Ba2 O6 Ta1 Ti1 (No. 225) by GGA-PBEsol -> energy of formation -3.19 eV/atom
La1 Mn1 Rh2 Y1 (No. 44) by SevenNet-l3i5 (machine-learned potential) -> volume 21.3 Å³/atom
VSn3Se8 (P-3m1) by rev-vdW-DF2 -> density of states within about 0.4 eV of the Fermi level 0.585 states/eV per atom, spin polarisation near the Fermi level 27.54 %, largest spin moment on one atom 1.040 μB
Pd1 Ru1 Si1 (No. 129), lattice fixed to that of CoPdSi by MS-PBEl -> calculated band gap 0.00 eV
Au1 Pd4 Tb1 (No. 216) by SevenNet-0 (machine-learned potential) -> energy of formation -0.59 eV/atom
Ba1 Ge3 O4 (No. 190) by WC -> calculated smallest direct gap 2.055 eV
Mn2 Ni1 O8 (No. 147), collinear up-up-down state by HSE06 hybrid DFT -> net moment 0.06 μB/atom
F11 O5 Sb7 (No. 5), at a pressure of 5 GPa by evGW0@r²SCAN -> calculated smallest direct gap 5.657 eV